formula, symmetry, case, functional, electron affinity [eV]
Sb₂S₃, R3̄m, "ultrathin sheet, 3-layer", optB88-vdW, 5.66